Simulation summary

When one Ar atom in non-crystalline HfSiO4 (in the ring of 3 Hf, 4 Si and 7 O forming one cell's limiting constriction, whose centre lies 1.96 Å from the nearest atom of the undistorted network, shortest contact 2.47 Å for Ar···O) is calculated with r²SCAN+rVV10 (remark: a learned potential made the glass; bonds of the glass change), the length of the diffusive jump over the energy barrier is 3.3 angstrom, the net displacement of the most displaced host atom in the barrier-crossing event is 1.0 angstrom, the Em of that single hop from its higher-energy site (coarser settings) is 0.37 eV and the saddle-point energy of that single hop relative to its lower-energy endpoint (lower-precision settings) is 1.02 eV.
When V_OH defect (one H inside an O vacancy) in amorphous InGaZnO4 (q = -1, d(H–Zn) = 1.62 Å, 1.70 Å, d_min(H···O) = 2.63 Å) is calculated with r2SCAN meta-GGA (remark: a learned potential made the glass; this method's wavenumbers just missed their lab check), the frequency of the highest harmonic H mode is 1758 cm^-1 and the Bader net charge on hydrogen is -0.44 e.
We ran transition-state theory on r²SCAN+rVV10 (no better than guessing on published processes) on the initial uptake of HfI4 with no inhibitor on Cu2O(100) representing native copper oxide (bridging OH density 5.6 nm⁻²) versus a-SiO2 (OH density 4.1 nm⁻²) (gas-phase precursor at a pressure of 10 Pa) (remark: this method missed its lab check on sticking probabilities; first steps on ideal surfaces, not a film's selectivity; one patch of a glass that a learned potential made; the reference surface relaxed to a lower form; the slab has a lower form; this approach missed its lab check on selectivity; uptake on oxidised Cu may be too high) and found that its log₁₀ of the uptake-rate ratio of oxidized Cu to SiO2 at 150 °C is 0.0, its log₁₀ of the uptake-rate ratio of oxidized Cu to SiO2 at 250 °C is 0.0 and its log₁₀ of the uptake-rate ratio of oxidized Cu to SiO2 at 350 °C is 0.0.
We ran DFT (PBEsol) on a (111)-stacked superlattice of perovskite-structured SrTiO3 and SrSnO3 (1/1 cation-layer stacking, stress-free P21/c structure, apc ≤ bpc ≤ cpc, monodomain, fixed strain, T = 0 K) (remark: the same calculation in r2SCAN+rVV10 missed its lab check; omits the quantum motion that keeps real SrTiO3 non-polar) and found that its minimum principal static relative permittivity is 27.6, its principal static dielectric constant ε2 (ε1 ≤ ε2 ≤ ε3) is 31.4 and its largest principal component of the total (electronic + ionic) static dielectric tensor is 35.4.
We ran r²SCAN+rVV10 on the band of the symmetric Mo-Cl stretch of Cl bonded to Mo (one mode per cell) at the reacting site before the step N-MoCl4* + NH3 → N-MoCl3(NH2)* + HCl (earlier: MoCl5 binds at N-H and loses Cl as HCl; one surface proton had also moved) on β-Si3N4(0001) with 6.0 NH2/nm² and 6.0 NH/nm² (A_cell = 1.5 nm²) and found that its ⟨d⟩ of the stretching bonds is 2.351 angstrom and its bond-parallel Cartesian force constant k∥ between the two bonded atoms is 9.0 eV/Å².
When the reaction CH3C* → CH2C* + H* on Si/Ti-terminated Ti5Si3(0001) is calculated with harmonic transition-state theory on RPBE//rev-vdW-DF2 (remark: the program warned about an electronic state; its magnetic state may differ from rev-vdW-DF2's; the barrier may be too low, as DFT didn't follow the whole path), the log10(kf/s⁻¹) at 200 °C is 5.3, the log10(kf/s⁻¹) at 300 °C is 6.7 and the log10(kf/s⁻¹) at 400 °C is 7.6.
When Ca-substituted CaTiO3 perovskite (1 Ca replacing Ti, 1 O vacancy, 8-f.u. cell) (relaxed to zero stress, lowest-energy configuration sampled, SG P1) is calculated with r²SCAN+rVV10 (remark: not checked against measurements), the O weight at the valence band maximum (VBM) is 0.93, the Ti weight at the conduction band minimum (CBM) is 0.93 and the O weight at the conduction band minimum (CBM) is 0.05.
When intermetallic Hf3Nb2Ga3 in P6_3/mcm (r2SCAN-optimized geometry) is calculated with r²SCAN with spin–orbit coupling, the average carrier speed at the Fermi level is 3.99 ×10⁵ m/s.
When a rutile TiO2 supercell (12 formula units) containing 2 oxygen vacancies and 4 Al substituting for Ti (one quasi-random cell, stress-free, space group Pm, the ideal rutile cell's axes a ≤ b) is calculated with r²SCAN+rVV10 (remark: this method missed its lab check; undoped rutile TiO2 comes out much too soft), the frequency of the a-polarised soft phonon is 64 cm^-1, the soft phonon frequency for polarization along b is 64 cm^-1, the frequency of the soft mode polarized along c is 192 cm^-1, the a-axis soft-mode contribution normalized to the a-axis ionic dielectric constant is 0.18, the relative contribution of the soft mode to the lattice dielectric constant along b is 0.18 and the fractional soft-mode contribution to ε_ion along c is 0.13.
When adsorbed CCHCHCCHC on Si-terminated C54-TiSi2(111) is calculated with RPBE//rev-vdW-DF2 (remark: the same calculation in rev-vdW-DF2 missed its lab check; the surface itself rearranges), the energy of formation from CH4(g) and H2(g) is 9.54 eV.
When a single W_Si defect 2.5 Å beneath the Si-terminated t-WSi2(112) surface is calculated with r²SCAN+rVV10 on rescaled rev-vdW-DF2 geometries (remark: the same calculation in rev-vdW-DF2 missed its lab check on pure metals), the ΔE_sub (W from W(s), Si to Si(s)) is 2.13 eV and the E_segr from a like site at 4.4 Å depth to this site (negative if exothermic) is -0.40 eV.
We ran scalar-relativistic LDA on the isolated neutral Ti–Se diatomic system (lowest-energy state found, with respect to the isolated atoms) (remark: not checked against measurements) and found that its two-body interaction energy at 0.25 Å separation is 8047.4 eV, its two-body interaction energy at 0.3 Å separation is 5237.2 eV, its two-body interaction energy at 0.35 Å separation is 3612.4 eV, its two-body interaction energy at 0.4 Å separation is 2549.4 eV, its two-body interaction energy at 0.45 Å separation is 1776.8 eV and its two-body interaction energy at 0.5 Å separation is 1271.0 eV.
We ran HISS on V_{O}–V_{O} in monoclinic gallium sesquioxide (3-fold Ga-coordinated O site (mean distance 1.91 Å) and 3-fold Ga-coordinated O site (mean distance 1.87 Å), total magnetic moment 0 μB for q = +2 and 1 μB for q = +1) (remark: one charge is never the lowest (negative U); such values missed their lab check) and found that its vertical optical transition energy for electron ionization at q = +1 is 2.54 eV.
We ran DFT-LDA on tetragonal (P42/nmc) HfO2 (clamped to the polar phase's (101) plane at -1% biaxial strain, in its own lowest orientation) (remark: not checked against measurements) and found that its smallest of the three pseudocubic lattice parameters is 4.928 angstrom, its pseudocubic lattice parameter bpc, with apc ≤ bpc ≤ cpc is 5.020 angstrom and its long-axis lattice parameter of the pseudocubic cell is 5.113 angstrom.
We ran r²SCAN+rVV10 on the reaction Si-O + H2O → Si-OH + H-O of one molecule with one Si-O bond in non-crystalline Si2N2O (product structure, for one Si–O bond (1.63 Å, Si–O–Si angle 120°) chosen for a low-lying TS, with 3 O and 1 N around the attacked Si and 2 Si around the leaving O) (remark: a learned potential made the glass; the attacked bond doesn't fully break) and found that its Bader charge on the attacked Si atom is 3.22 e, its QTAIM charge of the leaving O atom is -1.57 e, its Bader charge of the molecule-derived O is -1.42 e and its net Bader charge on the transferring H is 0.68 e.
When the reaction Mo(N(CH3)2)2* + H* → Mo(N(CH3)2)* + HN(CH3)2* on Si-terminated tetragonal MoSi2(112) is calculated with harmonic transition-state theory on rev-vdW-DF2 (remark: this method missed its lab check on barriers), the common logarithm of the rate constant of the forward reaction in s⁻¹ per site, at 200 °C and unit coverages is -4.9, the common logarithm of the rate constant of the forward reaction in s⁻¹ per site, at 300 °C and unit coverages is -1.7, the common logarithm of the rate constant of the forward reaction in s⁻¹ per site, at 400 °C and unit coverages is 0.5 and the log10 of the reverse rate constant in s⁻¹ at 300 °C, per site at unit coverages is 4.4.
When gaseous BBrI2 (name: bromodiiodoborane) is calculated with ωB97M-V//ωB97X-D3(BJ), the I 5p contribution to the orbital from which the electron is removed in vertical ionisation is 95 %, the Br 4p contribution to the orbital from which the electron is removed in vertical ionisation is 5 % and the r.m.s. radius of the orbital that loses an electron on vertical ionisation is 2.4 angstrom.
When an O atom (bonded to 1 In and 3 Zn; 3.03 Å from the defect) at an O vacancy (charge 0; the missing O was bonded to 2 In and 2 Zn; nearest metals Zn at 1.6 Å, Zn at 1.8 Å, In at 1.9 Å, In at 2.8 Å and Zn at 2.9 Å) in amorphous In-Zn oxide (In:Zn = 1:3) is calculated with r2SCAN meta-GGA (remark: such values missed their lab check; a learned potential made the glass), the ¹⁷O quadrupolar coupling constant C_Q is -2.71 MHz and the quadrupole asymmetry parameter η is 0.69.
When interstitial O in amorphous In-Ga-Zn oxide (In:Ga:Zn = 4:1:1) (at a site where it rests at charge 0 as a peroxide ion, with O bonded to In at 2.16 Å, In at 2.18 Å, and O bonded to Zn at 2.07 Å, In at 2.32 Å, In at 2.40 Å) is calculated with DD-PBE0 (remark: a learned potential made the glass; not checked against measurements, and a related check on crystals missed; one site in one model), the (2-/0) CTL below the CBM is 1.25 eV and the (2-/0) CTL above the VBM is 1.87 eV.
We ran r²SCAN+rVV10//rev-vdW-DF2 on the reaction Rh(acac)(CO)2* + O* → Rh(acac)(CO)* + CO2* on Rh(111) (acac: acetylacetonate) (remark: this method puts whole depositions too far uphill; the slab's lower magnetic state isn't used) and found that its ΔEr (each adsorbed species calculated separately) is 1.02 eV.
When the isolated neutral H–W diatomic system (lowest-energy state found, with respect to the isolated atoms) is calculated with scalar-relativistic ωB97M-V (remark: not checked against measurements), the two-body interaction energy at 0.07 Å separation is 8086.5 eV, the two-body interaction energy at 0.1 Å separation is 4608.1 eV, the two-body interaction energy at 0.125 Å separation is 3158.5 eV, the two-body interaction energy at 0.15 Å separation is 2266.2 eV, the two-body interaction energy at 0.2 Å separation is 1262.3 eV and the two-body interaction energy at 0.25 Å separation is 764.4 eV.
When Ge at the Σ7 (21-30)[0001] symmetric tilt grain boundary in hcp Ru (one solute atom per 0.61 nm²) is calculated with RPBE (remark: only its sign in r2SCAN was checked against measurements; the host has moments that may be an artifact), the Rice-Wang change in work of separation per solute atom, solute left in its as-cleaved position (negative if embrittling) is -0.93 eV.
We ran r²SCAN+rVV10 on the reaction O-H* + HfCp2Me2 → O-Hf(C5H5)Me2* + CpH (HfCp2Me2 = bis(cyclopentadienyl)dimethylhafnium) on methylated amorphous SiO2 (a model of SiOCH), with 2.8 Si-CH3 and 1.4 OH per nm² (1.45 nm² cell) (remark: one patch of a glass that a learned potential made; the slab may have a lower form) and found that its d_Hf-O (new bond, product state) is 1.95 angstrom.
When the etch step *Ti + *OH + HF(g) + H2O(g) → *Ti-F + H2O(g) + H2O(g) (HF turning OH into H2O, with H2O as the proton's relay) on hydroxylated anatase TiO2(001) bearing 4.7 terminal OH groups per nm² (A = 1.28 nm² per surface cell) is calculated with rev-vdW-DF2//r²SCAN+rVV10 (remark: not checked against measurements), the intrinsic barrier from the adsorbed state is 0.62 eV and the transition state energy with respect to the separated reactants is -0.84 eV.
We ran PBE0-D3(BJ)//ωB97X-D3(BJ) on the gas-phase dissociative ionization e⁻ + InF2(OH) → InF(OH) + F⁺ + 2 e⁻ (remark: not checked against measurements) and found that its thermodynamic threshold (T = 0 K) is 21.71 eV.
We ran ωB97M-V//ωB97X-D3(BJ) on the gas-phase reaction MoO2Br2 + SiCl(OSiH3)3 → MoO(OSi(OSiH3)3)Br2Cl (second reactant: a molecular model of a chloride; surface modeled: silica) (remark: another of the model's groups binds in the highest saddle, which may lie too low) and found that its Eckart tunnelling factor κ at 100 °C for the highest TS is 1, its Eckart tunnelling factor κ at 200 °C for the highest TS is 1, its Eckart tunnelling factor κ at 300 °C for the highest TS is 1 and its Eckart tunnelling factor κ at 400 °C for the highest TS is 1.
When gaseous CrF3 (name: chromium trifluoride) is calculated with ωB97M-V//ωB97X-D3(BJ), the 2S+1 (ground state) is 4.
When gaseous Si(GeH3)F2 (name: difluoro(germyl)silicon) is calculated with ωB97M-V//ωB97X-D3(BJ) (remark: not checked against measurements), the first adiabatic ionization energy is 7.30 eV.
We ran ωB97M-V//ωB97X-D3(BJ) on bond cleavage in gaseous SeOCl2⁻ yielding SeOCl⁻ and a neutral Cl atom (remark: not checked against measurements; a ground state's spin is unsure) and found that its dissociation energy (T = 0 K) is 2.88 eV.
When O at the Σ7 (321) symmetric tilt boundary with a [-111] tilt axis in bcc molybdenum (interstitial, 5.38 solute atoms/nm²) is calculated with r²SCAN + Landauer transport (remark: this method missed its lab check on pure metals' clean boundaries; may not be converged), the ΔRA relative to the clean boundary is 0.334 fΩ m², the resistance-area product is 1.10 fΩ m², the mean electron reflectivity is 56.7 % and the area-normalized Landauer conductance is 0.5152 ×10¹⁵ S/m².
We ran r²SCAN-D4//ωB97X-D3(BJ) on cleavage of the SiH(C2H4)–H bond in gas-phase SiH2(C2H4) (remark: not checked against measurements) and found that its D_0 is 3.72 eV.
We ran r²SCAN+rVV10 on free-standing wz-AlN(10-10) (bulk space group P6_3mc, thickness of 6 cation layers) (2 adsorbed HF per face in a 2×1 cell (31 Å²)) (remark: the same calculation in HSE06 missed its lab check; sensitive to the arrangement of H; the k-mesh can miss a band edge) and found that its bulk-referenced ionization potential (average of the two surfaces) is 8.48 eV.